Computed values

tausonite (strontium titanate), Se_O, μi = μi(pure element) for every species by HSE (remark: not checked against measurements) => formation energy (EF = Eg/2) 5.73 eV, energetically most favorable charge state, Fermi level halfway between VBM and CBM 0.00 e, charge-state +4 formation energy (EF at the VB maximum) -0.69 eV, charge-state +2 formation energy (EF at the VB maximum) 2.41 eV, charge-state 0 formation energy (EF at the VB maximum) 5.73 eV
cubic dysprosium oxide, Na_i, under the most favourable growth conditions for the dopant, Δμ_Na = 0 eV relative to the elemental phase by r²SCAN with HSE06 band edges (remark: a lower state may be missing; the guest's 4f shell is frozen; not checked against measurements) => formation energy (EF = Eg/2) 0.36 eV
monoclinic Al7BN8 (space group Cm), Au_i, ordered structure, atoms exchanged with the bulk elements by r²SCAN with HSE06 band edges (remark: a lower state may be missing; not checked against measurements) => formation energy (EF = Eg/2) 4.68 eV, energetically most favorable charge state, Fermi level halfway between VBM and CBM 1 e
cubic boron arsenide (space group F-43m), Sc_B, μi = μi(pure element) for every species by r²SCAN with HSE06 band edges (remark: not converged with the cell's size; not checked against measurements) => formation energy (EF = Eg/2) 2.57 eV, energetically most favorable charge state, Fermi level halfway between VBM and CBM 0.00 e